## (100) α-SrCN2 surface (space group #62)
r2SCAN+rVV10 results
ionization energy: 4.89 eV

## (101) Ga4Ba5Se10 surface (space group #67)
r2SCAN results
ionization energy: 4.77 eV

## (100) Sn7SbO16 surface (space group #71)
r2SCAN results
ionization energy: 7.03 eV

## (010) wurtz-stannite HgCu2SiS4 surface
r2SCAN+rVV10 results
ionization energy: 5.33 eV

## (010) ZnSiN2 surface (space group #26)
r2SCAN results
ionization energy: 5.21 eV

## (001) Y2BaO4 surface (space group #62)
r2SCAN results
ionization energy: 4.89 eV

## (116) CaSb2S2F4 surface (space group #139)
r2SCAN results
ionization energy: 5.01 eV

## Sr5Mn5O13 (space group P4/m), (110) surface
r2SCAN+rVV10 results
ionization energy: 3.34 eV

## (100) AlCa3N3 surface (space group #14)
r2SCAN results
ionization energy: 2.21 eV

## (0001) ilmenite-type TiZnO3 surface
r2SCAN+rVV10 results
ionization energy: 6.61 eV

## (001) CdHgSbCl surface (space group #51)
r2SCAN+rVV10 results
ionization energy: 5.75 eV

## (100) rock salt CdS surface
r2SCAN results
ionization energy: 5.45 eV
experiment: CdS (P63mc): ionisation energy 7.21 eV

## Bi3SbTe6 (space group P21/m), (10-2) surface
r2SCAN results
ionization energy: 5.13 eV

## (102) GaIn3P4 surface (space group #121)
r2SCAN+rVV10 results
ionization energy: 5.45 eV

## Sr2MgTeO6 (space group I4/m), (112) surface
r2SCAN+U+rVV10 results
ionization energy: 6.22 eV

## CdAlAsTe (space group R3m), (11-20) surface
r2SCAN results
ionization energy: 5.31 eV

## (01-11) A-La2O3 surface
r2SCAN+rVV10 results
ionization energy: 5.05 eV

## (121) Sr2SiS4 surface (space group #62)
r2SCAN results
ionization energy: 5.17 eV

## (110) AgKP2O6 surface (space group #14)
r2SCAN results
ionization energy: 5.51 eV

## (001) NiTaRb2Se4 surface (space group #15)
r2SCAN+rVV10 results
ionization energy: 3.88 eV

## (001) Ge2Sb2Se5 surface (space group #11)
r2SCAN+rVV10 results
ionization energy: 5.48 eV

## (120) Zn4CdTe5 surface (space group #82)
r2SCAN results
ionization energy: 5.44 eV

## (110) Cs16ClF15 surface (space group #225)
r2SCAN results
ionization energy: 5.46 eV

## (010) AlCdCuTe3 surface (space group #8)
r2SCAN+rVV10 results
ionization energy: 5.07 eV